Calculated properties

silver interstitial in amorphous W₃₉Si₂₃N₃₈, relaxed from the largest voids, mean over sites by DFT-r2SCAN (remark: a learned potential made the glass) → atoms-in-molecules (AIM) charge on Ag in its relaxed site 0.16 e, V_Bader(Ag) at the energy minimum 17.5 Å^3, m_Ag at the local minimum 0 μ_B, distance from Ag to its nearest neighbor at rest 2.24 Å